1. a 3-atom Ta cluster on Si(111), with one H on each top Si atom, lowest form found, including any reaction with the surface: rev-vdW-DF2 (remark: the same calculation in r2SCAN+rVV10 missed its lab check; it reacts with the surface, and a lower structure may well be missing) binding energy per atom relative to isolated adatoms (positive = bound) 1.35 eV
2. 4-atom Sn cluster on the β-Si3N4(10-10) surface terminated by 4.5 NH2 and 4.5 NH per nm², most stable configuration found, no reaction with the surface: HSE06+D3(BJ)//r²SCAN+rVV10 (remark: the same calculation in r2SCAN+rVV10 missed its lab check; may include a change of the surface itself) binding energy per atom relative to isolated adatoms (positive = bound) 1.16 eV, mean adsorption energy per atom relative to free atoms (positive = exothermic) 2.69 eV, splitting energy into 2-atom + 2-atom adsorbed clusters 1.91 eV
3. a 2-atom Fe cluster on Rh(111), lowest form found, unreacted with the surface: RPBE (remark: the same calculation in r2SCAN+rVV10 missed its lab check) binding energy per atom relative to isolated adatoms (positive = bound) 0.07 eV, energy required to detach a single atom from the cluster onto the bare surface as an isolated adatom 0.13 eV, formation energy per atom relative to the bulk metal 0.64 eV, mean adsorption energy per atom relative to free atoms (positive = exothermic) 3.63 eV
4. Co_5 on TiN(111) where O fully occupies the sites of the next N layer and one O in three carries H, most stable configuration found, no reaction with the surface: RPBE (remark: the same calculation in r2SCAN+rVV10 missed its lab check; a larger cell may hold a lower, longer shape; rests on an intact structure that is metastable against reacting with the surface; an idealized termination) binding energy per atom relative to isolated adatoms (positive = bound) 1.31 eV, energy required to detach a single atom from the cluster onto the bare surface as an isolated adatom 2.20 eV, formation energy per atom relative to the bulk metal 1.98 eV, mean adsorption energy per atom relative to free atoms (positive = exothermic) 2.37 eV, splitting energy into 3-atom + 2-atom adsorbed clusters 2.59 eV
5. Cu_3 cluster on the clean InP(110) surface, most stable configuration found, no reaction with the surface: r²SCAN+rVV10 (remark: this method missed its lab check; an atom lies within the surface; may include a change of the surface itself; includes the cost of raising sunken adatoms to the surface; the intact adatom is only metastable; rests on an intact structure that is metastable against reacting with the surface; the flat form isn't level) binding energy per atom relative to isolated adatoms (positive = bound) 0.41 eV
6. Re_5 on clean monoclinic HfO2(-111), most stable configuration found, no reaction with the surface: PBEsol (remark: the same calculation in r2SCAN+rVV10 missed its lab check; rests on an intact structure that is metastable against reacting with the surface) binding energy per atom relative to isolated adatoms (positive = bound) 3.21 eV, energy required to detach a single atom from the cluster onto the bare surface as an isolated adatom 4.70 eV, splitting energy into 3-atom + 2-atom adsorbed clusters 5.68 eV
7. Ti_3 cluster on 1L-MoS2, most stable configuration found, no reaction with the surface: r²SCAN+rVV10 (remark: this method missed its lab check; the intact adatom is only metastable; rests on an intact structure that is metastable against reacting with the surface) binding energy per atom relative to isolated adatoms (positive = bound) 1.11 eV, energy required to detach a single atom from the cluster onto the bare surface as an isolated adatom 2.40 eV
8. Fe_2 cluster on 1L-MoSe2, most stable configuration found, no reaction with the surface: r²SCAN+rVV10 (remark: this method missed its lab check; rests on an intact structure that is metastable against reacting with the surface; the flat form isn't level) binding energy per atom relative to isolated adatoms (positive = bound) 0.17 eV, energy required to detach a single atom from the cluster onto the bare surface as an isolated adatom 0.34 eV, formation energy per atom relative to the bulk metal 3.05 eV, mean adsorption energy per atom relative to free atoms (positive = exothermic) 1.83 eV
9. a 2-atom Ni cluster on bare TiC(100), lowest form found, unreacted with the surface: RPBE (remark: the same calculation in r2SCAN+rVV10 missed its lab check) binding energy per atom relative to isolated adatoms (positive = bound) 0.32 eV, energy required to detach a single atom from the cluster onto the bare surface as an isolated adatom 0.64 eV, formation energy per atom relative to the bulk metal 0.99 eV, mean adsorption energy per atom relative to free atoms (positive = exothermic) 3.15 eV
10. a 4-atom W cluster on bare hexagonal La2O3(0001), lowest form found, unreacted with the surface: rev-vdW-DF2 (remark: the same calculation in r2SCAN+rVV10 missed its lab check) binding energy per atom relative to isolated adatoms (positive = bound) 2.60 eV, energy required to detach a single atom from the cluster onto the bare surface as an isolated adatom 3.65 eV, formation energy per atom relative to the bulk metal 3.25 eV, mean adsorption energy per atom relative to free atoms (positive = exothermic) 5.48 eV, splitting energy into 2-atom + 2-atom adsorbed clusters 4.22 eV
11. Sn4 cluster on Pt(111), most stable configuration found, no reaction with the surface: r²SCAN+rVV10 (remark: this method missed its lab check; the program warned about an electronic state) binding energy per atom relative to isolated adatoms (positive = bound) -0.25 eV, energy required to detach a single atom from the cluster onto the bare surface as an isolated adatom -0.44 eV, mean adsorption energy per atom relative to free atoms (positive = exothermic) 5.19 eV, splitting energy into 2-atom + 2-atom adsorbed clusters -0.55 eV
12. 4-atom titanium nucleus on the clean distorted cubic TaN(100) surface, most stable configuration found, no reaction with the surface: RPBE (remark: the same calculation in r2SCAN+rVV10 missed its lab check; the intact adatom is only metastable; rests on an intact structure that is metastable against reacting with the surface; a soft, vacancy-free slab, unlike the real crystal) binding energy per atom relative to isolated adatoms (positive = bound) 0.64 eV, energy required to detach a single atom from the cluster onto the bare surface as an isolated adatom 1.60 eV
13. a 4-atom Bi cluster on bare rutile TiO2(110), lowest form found, unreacted with the surface: HSE06+D3(BJ)//r²SCAN+rVV10 (remark: the same calculation in r2SCAN+rVV10 missed its lab check; depends on the slab's thickness) binding energy per atom relative to isolated adatoms (positive = bound) 1.28 eV, mean adsorption energy per atom relative to free atoms (positive = exothermic) 2.45 eV, splitting energy into 2-atom + 2-atom adsorbed clusters 2.12 eV
14. Ir_3 on clean monoclinic ZrO2(-111), most stable configuration found, no reaction with the surface: PBEsol (remark: the same calculation in r2SCAN+rVV10 missed its lab check; rests on an intact structure that is metastable against reacting with the surface) binding energy per atom relative to isolated adatoms (positive = bound) 1.65 eV, energy required to detach a single atom from the cluster onto the bare surface as an isolated adatom 2.79 eV, formation energy per atom relative to the bulk metal 2.93 eV, mean adsorption energy per atom relative to free atoms (positive = exothermic) 5.44 eV
15. Fe_6 cluster on α-cristobalite SiO2(101) (2.4 OSiMe3/nm², 2.4 OH/nm²), most stable configuration found, no reaction with the surface: r²SCAN+rVV10 (remark: this method missed its lab check; may include a change of the surface itself; an atom lies within the surface; includes the cost of raising sunken adatoms to the surface; rests on an intact structure that is metastable against reacting with the surface) binding energy per atom relative to isolated adatoms (positive = bound) 1.89 eV, energy required to detach a single atom from the cluster onto the bare surface as an isolated adatom 2.53 eV
16. a 2-atom Nb cluster on bare GaN(10-10), lowest form found, unreacted with the surface: rev-vdW-DF2 (remark: the same calculation in r2SCAN+rVV10 missed its lab check; the intact adatom is only metastable; rests on an intact structure that is metastable against reacting with the surface) binding energy per atom relative to isolated adatoms (positive = bound) -0.01 eV, energy required to detach a single atom from the cluster onto the bare surface as an isolated adatom -0.03 eV